r2SCAN-D4//ωB97X-D3(BJ) predicts that the gas-phase dissociative ionization e⁻ + WSCl4 → WCl4 + S⁺ + 2 e⁻ (remark: not checked against measurements) has a thermochemical onset at 0 K of 14.64 eV.

r2SCAN+rVV10 predicts that AlCl3 adsorbed on bare Ru(10-10) (coverage 1.09 per nm², intact) (remark: this method missed its lab check) has an adsorption energy relative to ½ Al$_2$Cl$_6$ of -2.93 eV.

LAK on r2SCAN geometries gives a Ga atom (neighbours O at 1.82, 1.84 and 1.95 Å; nearest metal Zn at 2.69 Å; 2.47 Å from the defect) with the most spin in its sphere at an O vacancy holding one H (charge 0; as H on metal; the missing O was bonded to 3 In and 1 Ga; nearest metals In at 2.2 Å, Ga at 2.5 Å, In at 2.7 Å, In at 2.9 Å and Zn at 3.4 Å) in amorphous In-Ga-Zn oxide (In:Ga:Zn = 5:1:6) (remark: a learned potential made the glass; it may ionize in a larger cell; this form is never the stable one in HSE06) a spin-up minus spin-down s-electron count in the atomic PAW sphere of 0.066 electrons, a l = 1 projected spin population in the atom's PAW augmentation sphere of 0.077 electrons and an on-site d spin population (PAW sphere) of 0.017 electrons.

DFT (r2SCAN) predicts that S on N's site in beta-Si3N4 (P63/m) (on the N site with 3 Si neighbours at a mean 1.73 Å, net spin 1 μB at charge 0 and 0 μB at charge -1) (remark: one charge is never the lowest (negative U)) has a configuration-coordinate difference ΔQ between the q = 0 and q = -1 equilibrium geometries of 2.16 amu^½ Å and a max. atomic displacement, 0/-1 of 0.37 angstrom.